Simulation summary

Compound; Symmetry; Method; Computed band gap [eV]
trigonal Bi₄CdS₇; P-3m1, no. 164; HSE06; 1.35
monoclinic V₂BrClF₄; P2/m, no. 10; r2SCAN+U+rVV10; 0.81